Calculated properties

* MgZn3O4 in Cm: BLYP relative energy E_rel (reference: Cc ordering) -0.580 meV per atom